Simulation summary

Within HSE06 (relaxed in HSE06) + transition-state theory with r²SCAN prefactors, interstitial H in amorphous In2O3 (remark: a learned potential made the glass; the activation energy is too high, to judge by measurements) is found to have a sample-to-sample σ of the diffusion activation energy Ea(D), charge +1, temperature range 100–400 °C of 0.09 eV.
an O vacancy in amorphous In-Ga-Zn oxide (In:Ga:Zn = 5:1:6) was studied in HSE06 (relaxed in HSE06) + transition-state theory with r²SCAN prefactors (remark: a learned potential made the glass; not checked against measurements), where its sample-to-sample σ of the diffusion activation energy Ea(D), charge +2, temperature range 100–400 °C equals 0.23 eV.
H interstitial in amorphous In-Ga-Zn-O (In:Ga:Zn = 2:1:1) was studied in HISS + transition-state theory with r²SCAN prefactors (remark: a learned potential made the glass; the activation energy is too high, to judge by measurements), where its sample-to-sample σ of the diffusion activation energy Ea(D), charge +1, temperature range 100–400 °C equals 0.22 eV.
oxygen vacancy in amorphous indium–gallium–zinc oxide (In:Ga:Zn atomic ratio 4:1:1) was studied in DD-PBE0 + transition-state theory with r²SCAN prefactors (remark: a learned potential made the glass; not checked against measurements), where its sample-to-sample σ of the diffusion activation energy Ea(D), charge +2, temperature range 100–400 °C equals 0.27 eV.
Within r²SCAN + transition-state theory, an O vacancy in amorphous In-Ga-Zn oxide (In:Ga:Zn = 10:1:1) (remark: a learned potential made the glass; not checked against measurements) is found to have a sample-to-sample σ of the diffusion activation energy Ea(D), charge +2, temperature range 100–400 °C of 0.05 eV.
an O vacancy in amorphous In-Ga oxide (In:Ga = 1:5) was studied in HSE06 + transition-state theory with r²SCAN prefactors (remark: a learned potential made the glass; not checked against measurements), where its sample-to-sample σ of the diffusion activation energy Ea(D), charge +2, temperature range 100–400 °C equals 0.26 eV.
H_i defect in amorphous In-Ga oxide, cation ratio In:Ga = 3:1 was studied in r²SCAN + transition-state theory (remark: a learned potential made the glass; the activation energy is too high, to judge by measurements), where its sample-to-sample σ of the diffusion activation energy Ea(D), charge +1, temperature range 100–400 °C equals 0.22 eV.
an O vacancy in amorphous In-Ga oxide (In:Ga = 1:2) was studied in HSE06 + transition-state theory with r²SCAN prefactors (remark: a learned potential made the glass; not checked against measurements), where its sample-to-sample σ of the diffusion activation energy Ea(D), charge +2, temperature range 100–400 °C equals 0.39 eV.
H_i defect in amorphous In-Ga oxide, cation ratio In:Ga = 1:1 was studied in HSE06 (relaxed in HSE06) + transition-state theory with r²SCAN prefactors (remark: a learned potential made the glass; the activation energy is too high, to judge by measurements), where its sample-to-sample σ of the diffusion activation energy Ea(D), charge +1, temperature range 100–400 °C equals 0.12 eV.
interstitial H in amorphous Ga-Zn oxide (Ga:Zn = 1:2) was studied in r²SCAN + transition-state theory (remark: a learned potential made the glass; the activation energy is too high, to judge by measurements), where its sample-to-sample σ of the diffusion activation energy Ea(D), charge +1, temperature range 100–400 °C equals 0.10 eV.
Within HISS + transition-state theory with r²SCAN prefactors, interstitial H in amorphous InGaZnO4 (cooled at 3 K/ps) (remark: a learned potential made the glass; the activation energy is too high, to judge by measurements) is found to have a sample-to-sample σ of the diffusion activation energy Ea(D), charge +1, temperature range 100–400 °C of 0.26 eV.
oxygen vacancy in amorphous In–Zn–O (In:Zn = 5:1) was studied in HISS + transition-state theory with r²SCAN prefactors (remark: a learned potential made the glass; not checked against measurements), where its sample-to-sample σ of the diffusion activation energy Ea(D), charge +2, temperature range 100–400 °C equals 0.30 eV.
H_i defect in amorphous Ga-Zn oxide, cation ratio Ga:Zn = 1:1 was studied in HISS + transition-state theory with r²SCAN prefactors (remark: a learned potential made the glass; the activation energy is too high, to judge by measurements), where its sample-to-sample σ of the diffusion activation energy Ea(D), charge +1, temperature range 100–400 °C equals 0.17 eV.
H interstitial in amorphous In-Ga-Zn-O (In:Ga:Zn = 3:2:1) was studied in HSE06 + transition-state theory with r²SCAN prefactors (remark: a learned potential made the glass; the activation energy is too high, to judge by measurements), where its sample-to-sample σ of the diffusion activation energy Ea(D), charge +1, temperature range 100–400 °C equals 0.19 eV.